## NaSr2AlP3 (C2/m), (10-1) surface
r2SCAN+rVV10 results
surface formation energy: 0.91 J/m²